According to DFT-r2SCAN, In4AuSb5 (space group Imm2) has a formation energy per atom of -0.12 eV per atom.

At the DFT-PBEsol level, cubic perovskite BaSiO3 shows a polycrystalline shear modulus in the Voigt-Reuss-Hill approximation of 136.9 GPa, an aggregate Young's modulus Y (VRH) of 334.6 GPa, a stiffness matrix element C11 of 291.5 GPa, a stiffness matrix element C12 of 155.2 GPa and a stiffness matrix element C44 of 217.8 GPa.

According to optPBE-vdW, KLiSe (space group Pnma) has a theoretical Eg of 2.70 eV.

According to DFT-PBEsol, Cs2HgSnTe4 (space group I-42m) has a Debye temperature (elastic) of 109.3 K.

At the r2SCAN+D3(BJ) level, HfZrTiS6 (space group P3m1) (uniaxial strain ∥ [11-20]: +1.5%) (remark: without LO-TO splitting) shows an ω_max(Γ) of 364 cm⁻¹.

According to rVV10, ordered HfSe1.5Te0.5 (space group Cm) (P = 4 GPa) has a volume per atom of 24.9 Å³ per atom.

At the optB88-vdW level, Ba2SrCa (space group P4mm) shows a stiffness matrix element C44 of 11.34 GPa.

According to DFT-HSE06, Cu2CdSiSeTe3 (space group Cm) (uniaxial strain ∥ [100]: -2%) (remark: without LO-TO splitting) has an ω_max(Γ) of 390 cm⁻¹.

According to SCAN, TaCo2Cu (space group P4/mmm) has a volume per atom of 11.9 Å³ per atom.

According to HSE06+D3, TeF6 (space group Im-3m) (P = 8 GPa) has a lattice parameter a of 5.814 angstrom, a calculated density of 4.082 g/cm^3, an average distance from each atom to its closest neighbor of 1.807 angstrom and a mean bond length between the Te site and its 6 nearest neighbours of 1.807 angstrom. Experiment gives TeF6 (phase not stated) at ambient pressure a density of 4.006 g/cm³ (82 K, solidified gas).

At the SevenNet-l3i5 (machine-learned potential) level, TiCo2Pt (space group P4/mmm) (-0.75% equibiaxial strain in (001)) shows an E_strained − E_unstrained of 1.173 meV per atom and a mean biaxial stress (tension positive) of -1.965 GPa.

According to DFT-r2SCAN, SrGa2S4 (space group I422) has a formation energy per atom of -1.37 eV per atom.

According to DFT-r2SCAN, Pt2AuZn3 (space group P4/mmm) (at 3 GPa) has a lattice parameter a of 2.841 angstrom, a lattice parameter c of 10.73 angstrom, a calculated density of 15.02 g/cm^3 and an average distance from each atom to its closest neighbor of 2.661 angstrom.

At the DFT-r2SCAN level, cubic perovskite MgTiO3 shows a theoretical Eg of 2.49 eV. Experimentally, MgTiO3 (R-3) has a band gap of 3.7 eV (298 K).

According to DFT-r2SCAN, ordered In0.2Ga0.4Al0.4P (space group Imm2) (with the lattice vectors of InGa2Al2As5) has a theoretical minimum vertical band gap of 1.639 eV.

At the DFT-HSE06 level, In4Pd4BiSb3 (space group P-43m) shows an incompressibility of 88 GPa.

According to AM05, MnMo4 (space group R-3m) (remark: not the ground state) has a volume per atom of 14.4 Å³ per atom.

According to PET-OMAD-S (machine-learned potential), Rb2MgSiS4 (space group I-42m) has a minimum optical phonon frequency ω_min at the Γ point (imaginary modes negative) of 57.75 cm⁻¹.

At the r2SCAN+D3(BJ)-ATM+SOC level, Zr4CN2 (space group I-4m2) (with the lattice vectors of Nb4CN2) shows a density of states N(E) averaged over approximately EF ± 0.2 eV of 0.601 states/eV per atom.

According to PET-OMAD-S (machine-learned potential), CuNb2Sb3 (space group P-4m2) has an incompressibility of 126 GPa.

At the DD-r2SCANH level, Zn3Se2Te (space group Imm2) shows a theoretical Eg of 2.41 eV.

According to rVV10, PbGe2SeTe2 (space group P3m1) has a minimum optical phonon frequency ω_min at the Γ point (imaginary modes negative) of 41.19 cm⁻¹.

At the DFT-HSE06 level, Mo2CuAl (space group I4/mmm) (on the lattice of V2CuAl) shows a theoretical Eg of 0.00 eV.

According to SevenNet-l3i5 (machine-learned potential), TaTi2MoCo2 (space group Fmm2) has a polycrystalline shear modulus in the Voigt-Reuss-Hill approximation of 45.33 GPa, an aggregate Young's modulus Y (VRH) of 126.5 GPa, a Poisson's ratio from the Hill-averaged bulk and shear moduli of 0.395, a polycrystalline longitudinal sound velocity of 5.307 km s⁻¹, a speed of sound (shear waves, polycrystal) of 2.209 km s⁻¹ and a Debye temperature (elastic) of 304.3 K.